Computed values

SrLaSbTe (space group R3m) by HSE06 => calculated band gap 0.91 eV
As4Ni4Sr3 (space group Immm, No. 71) by r2SCAN => stiffness coefficient c44 45.2 GPa, stiffness coefficient c55 42.7 GPa, stiffness coefficient c66 38.1 GPa
CaO2Sr (space group P4/mmm, No. 123) by r2SCAN => zz component of the Sr electric-field-gradient tensor in its principal axis system -0.073 ×10²¹ V/m², EFG asymmetry parameter η at the Sr site 0.00, Sr NQCC (absolute value) 0.536 MHz, position of the highest-frequency peak in the strontium NQR spectrum 0.089 MHz, zz component of the Ca electric-field-gradient tensor in its principal axis system -0.079 ×10²¹ V/m², EFG asymmetry parameter η at the Ca site 0.00
AgBa2CuF2Se2 (space group P-4m2, No. 115) by r2SCAN => distance to the convex hull 27 meV/atom, cohesive energy of the solid 4.45 eV per atom, theoretical density 6.19 g/cm^3
Sr4MgIn2 (space group R-3m) by r2SCAN => In 5s electron count per atom (filled states) 1.6, occupied In 5s band centre relative to EF -5.00 eV, In 5p electron count per atom (filled states) 3.6, occupied In 5p band centre relative to EF -0.76 eV
AlCuPdZr (space group P-3m1, No. 164) by r2SCAN => shortest Cu–Al bond length 2.55 Å, shortest Pd–Al bond length 2.56 Å, shortest Zr–Cu bond length 2.72 Å
In2PoSe2 (space group I4_1md, No. 109) by r2SCAN+rVV10 shifted to the HSE06 gap => real part of the refractive index at 589 nm with the electric field perpendicular to c 3.00, c-axis refractive index at 589 nm 3.01
Mg2Sc3Zr2 (space group Cmmm, No. 65) by r2SCAN => average Bader volume of Sc 18.6 Å^3, average Bader volume of Mg 24.1 Å^3, average Bader volume of Zr 31.2 Å^3
Bi2GaLiRb2 (space group Ibam, No. 72) by r2SCAN+rVV10 => electron DOS mass mde 3.7 m_0, effective density of states in the conduction band at 300 K 1.8e+20 cm^-3, energy difference between the first and second conduction bands 0.00 eV, hole eff. mass 0.54 m_0, valence-band density-of-states effective mass 1.1 m_0, effective density of states in the valence band at 300 K 2.7e+19 cm^-3
cubic antiperovskite IK3O by r2SCAN+rVV10 => distance to the convex hull 0.0 meV/atom, cohesive energy of the solid 2.85 eV per atom, theoretical density 2.99 g/cm^3, E_form (SOC) -1.435 eV per atom
Ba3InPd2 (space group P2_1/c, No. 14) by r2SCAN => Ba 5p electron count per atom (filled states) 6.0, occupied Ba 5p band centre relative to EF -14.27 eV, Pd 4d electron count per atom (filled states) 9.6, occupied Pd 4d band centre relative to EF -2.89 eV, In 5s electron count per atom (filled states) 1.5, occupied In 5s band centre relative to EF -5.40 eV
Ga4Ir3Ru (space group I4/mmm, No. 139) by r2SCAN => ratio of absorption cross-section to particle volume for a small sphere suspended in water at wavelengths of 400 to 700 nm 15 μm²/μm³, ratio of absorption cross-section to particle volume for a small sphere suspended in water at wavelengths of 700 to 1350 nm 8.0 μm²/μm³
AuCaMg2 (space group Cmcm, No. 63) by r2SCAN => average Bader charge of Ca 1.34 e, average Bader charge of Mg 0.97 e, average Bader charge of Au -3.28 e
Cs2Ag2BaCl6 (space group C2/m) by r2SCAN+rVV10 => volume 33.8 Å³ per atom
Al3Ir2NiTiZr2 (space group Amm2, No. 38) by r2SCAN => real part ε1 of the complex permittivity for 633 nm light 3.2, absorptive part ε2 of the complex permittivity for 633 nm light 24
CInZr6 (space group R-3, No. 148) by r2SCAN => magnetic moment 0.13 μB/atom